Calculated properties

Sb2 Ta1 (C2/m, No. 12) by r2SCAN => negative of the ratio of the real to the imaginary part of the permittivity at 300 nm 0.04, reflectivity R(λ = 300 nm) 55 %, visible light transmittance of a film 10 nm thick 20 %, reflectivity difference ΔR between polarisations at λ = 300 nm 9 points
Ca2 Ge1 (P63/mmc, No. 194) by r2SCAN+rVV10 => negative of the ratio of the real to the imaginary part of the permittivity at 300 nm 0.09